Calculated properties

Within r2SCAN on HSE06 geometries, the complex formed by a F interstitial and Al at the Zr position in baddeleyite (zirconia) (charge -1, spin 1/2, about C1 symmetry, nucleus: O with 1 O at 2.07 Å and 3 Zr at 2.21 to 2.26 Å, part of the defect and with the most spin) (remark: this charge is never the stable one) is found to have a ¹⁷O CQ of -8.60 MHz and a ∫(ρ↑ − ρ↓) dV over the atom's Voronoi cell of 0.592 electrons.